Formula; Method; Remark; Result
Mo(CO)2(NO)* fragmentation step giving Mo(CO)2* + NO* on an Mo(110) slab; harmonic transition-state theory on rev-vdW-DF2; "this method missed its lab check on barriers; the barrier may be far too high, as the path may not begin at the reactant's lowest pose; no saddle, as the path falls straight to the products"; "base-10 logarithm of the forward reaction rate constant in s⁻¹ at 200 °C 7.3; base-10 logarithm of the forward reaction rate constant in s⁻¹ at 300 °C 8.2; base-10 logarithm of the forward reaction rate constant in s⁻¹ at 400 °C 8.8; log10 of the backward rate constant in site⁻¹ s⁻¹ at 300 °C and unit coverages 8.7"
*Ru(C2H5) + *O → *Ru(C2H4) + *OH on Ru(10-15); harmonic transition-state theory on r2SCAN+rVV10//rev-vdW-DF2; the same calculation in rev-vdW-DF2 missed its lab check on barriers; "log10 of the forward rate coefficient in s⁻¹ per surface site at 200 °C, for unit coverages of the reactants -1.7; log10 of the forward rate coefficient in s⁻¹ per surface site at 300 °C, for unit coverages of the reactants 0.9; log10 of the forward rate coefficient in s⁻¹ per surface site at 400 °C, for unit coverages of the reactants 2.8; log10 of the backward rate constant in site⁻¹ s⁻¹ at 300 °C and unit coverages 0.5"